{"formula": "Ru3Cu4Al3 intermetallic", "sg": "Pm", "xc": "DFT-LDA", "volume [A^3/atom]": 12}